DFT results

1. reduced-density amorphous InGaZnO4 (ρ = 4.75 g cm⁻³), H atom (neighbours In at 2.30 Å (which has 5 O); nearest O at 2.24 and 2.29 Å) with the most spin in its sphere at interstitial H (charge 0; as H on metal; nearest metals In at 2.3 Å, In at 2.5 Å, In at 2.6 Å, Ga at 2.7 Å and In at 2.8 Å): r²SCAN (remark: a learned potential made the glass; the structure isn't a minimum in HSE06; this form is never the stable one in HSE06) ¹H isotropic hyperfine coupling constant 1160 MHz, smallest-magnitude principal value of the ¹H hyperfine tensor 1156 MHz, intermediate-magnitude principal value of the ¹H hyperfine tensor 1161 MHz, largest-magnitude principal value of the ¹H hyperfine tensor 1163 MHz